Simulation summary

Formula & Symmetry & System & Theory & Calculated max. energy gap near E$_{F}$ [eV] & Calculated ε(lowest unoccupied) − ε(highest occupied) [eV] & net spin magnetic moment per cell [Bohr magnetons] & Maximum local spin moment [Bohr magnetons] \\
\hline
RaS$_{3}$Sr$_{2}$ & P$\bar{3}$m1 & Vac$_{\mathrm{S}}$[0] (next to 6 Sr), calculated in a cell of 24 atoms & DFT-HSE06 & 2.504 & 0.445 & 0.000 & 0.000 \\